Simulation summary

Calculations on AsPO5 (space group P2_12_12_1) with r2SCAN meta-GGA yield an energy of formation of -1.74 eV per atom.
With r2SCAN meta-GGA, we obtain for tetragonal spinel cobalt manganite an energy of formation of -1.85 eV per atom.
With r²SCAN+rVV10, we obtain for Sc5SnTe5 (space group C2/m) an energy of formation of -1.30 eV per atom.
Calculations on perovskite NdRhO3 (space group Pnma) with HSE06 hybrid DFT yield an energy of formation of -2.27 eV per atom.
With r2SCAN meta-GGA, we obtain for Fe3Co2 (space group R-3m) an energy of formation of -0.16 eV per atom.
Calculations on LaGaSe2 (space group Pm) with r2SCAN meta-GGA yield an energy of formation of -1.60 eV per atom.
Calculations on Sc7Ga2Te2 (space group C2/m) with r²SCAN+rVV10 yield an energy of formation of -0.81 eV per atom.
Calculations on Ca5Sn3H (space group I4/mcm) with r2SCAN meta-GGA yield an energy of formation of -0.77 eV per atom.
Calculations on Y3TeSe3 (space group I4_132) with r2SCAN meta-GGA yield an energy of formation of -2.00 eV per atom.
Calculations on ZrTi3N4 (space group R-3m) with r2SCAN meta-GGA yield an energy of formation of -1.90 eV per atom.
With r2SCAN meta-GGA, we obtain for Mg3CdSe4 (space group Pmn21) an energy of formation of -1.29 eV per atom.
Calculations on CaGeTe2 (space group Pm) with HSE06 hybrid DFT yield an energy of formation of -0.93 eV per atom.
With r2SCAN meta-GGA, we obtain for Li2SrAg2 (space group P4/mmm) an energy of formation of -0.19 eV per atom.
Calculations on Hf3InC2 (space group P6_3/mmc) with r2SCAN meta-GGA yield an energy of formation of -0.94 eV per atom.
Calculations on Mg3Ga2S6 (space group R-3m) with r2SCAN meta-GGA yield an energy of formation of -1.29 eV per atom.
Calculations on Mg5NbRh6 (space group Cmmm) with r2SCAN meta-GGA yield an energy of formation of -0.60 eV per atom.
With r2SCAN meta-GGA, we obtain for Ir3Sn7 (space group Im-3m) an energy of formation of -0.25 eV per atom.
Calculations on Sc2AsSe (space group P6_3/mmc) with r²SCAN+rVV10 yield an energy of formation of -1.79 eV per atom.
With r2SCAN meta-GGA, we obtain for Mg6VO8 (space group Fm-3m) an energy of formation of -2.89 eV per atom.
With r2SCAN meta-GGA, we obtain for Ti2Si (space group I4/mcm) an energy of formation of -0.71 eV per atom.
With HSE06 hybrid DFT, we obtain for TiGe2O6 (space group P4_2/mnm) an energy of formation of -2.16 eV per atom.
With r2SCAN meta-GGA, we obtain for GaZr3N4 (space group Pm-3m) an energy of formation of -1.39 eV per atom.
Calculations on Ho3Au3Sb4 (space group I-43d) with r2SCAN meta-GGA yield an energy of formation of -0.92 eV per atom.
Calculations on Na3AlAs2 (space group Ibam) with HSEsol yield an energy of formation of -0.60 eV per atom.
With r2SCAN meta-GGA, we obtain for iron diarsenide (space group Pnnm) an energy of formation of -0.14 eV per atom. Experimentally, FeAs2 (Pnnm) has a formation enthalpy of -44 kJ/mol, or -0.152 eV/atom (orthorhombic).
With r²SCAN+rVV10, we obtain for thulium(III) telluride (space group Fddd) an energy of formation of -1.64 eV per atom.
With r2SCAN meta-GGA, we obtain for powellite (calcium molybdate) an energy of formation of -2.76 eV per atom. In the lab, it shows a formation enthalpy of -372.3 kcal/mol, or -2.691 eV/atom (298 K).
Calculations on Y6MgNi2 (space group Immm) with r2SCAN meta-GGA yield an energy of formation of -0.19 eV per atom.
Calculations on tin niobate (space group C2/c) with r²SCAN+rVV10 yield an energy of formation of -2.64 eV per atom.
With r2SCAN meta-GGA, we obtain for Ca3Zn (space group Cmcm) an energy of formation of -0.13 eV per atom.
With HSE06+D3, we obtain for MgSnP2 (space group I-42d) an energy of formation of -0.37 eV per atom.
Calculations on MgIn2GeN4 (space group I-42m) with r²SCAN+rVV10 yield an energy of formation of -0.43 eV per atom.